Calculations on PbB2O3F2 [P21, #4] with HSE06 yield a calculated minimum direct band gap of 6.50 eV.
Calculations on BaTe2 (barium telluride) [I4/mcm, #140] with HSE06 yield a calculated minimum direct band gap of 1.94 eV.
Calculations on Tl4I3Br [Im-3m, #229] with HSE06 yield a calculated minimum direct band gap of 2.24 eV.
Calculations on Al3TlTeO8 [R-3m, #166] with r2SCAN+rVV10 yield a calculated minimum direct band gap of 2.95 eV.
Calculations on NaGeCl3 [P63] with HSE06 yield a calculated minimum direct band gap of 4.42 eV.
Calculations on La2CeO5 [R-3m] with HSE06 yield a calculated minimum direct band gap of 3.62 eV.
With HSE06, we obtain for α-NaFeO2-type HfSrN2 [R-3m, #166] a calculated minimum direct band gap of 1.83 eV.
With r2SCAN+rVV10, we obtain for TlF (thallium fluoride) [Pbcm, #57] a calculated minimum direct band gap of 3.34 eV.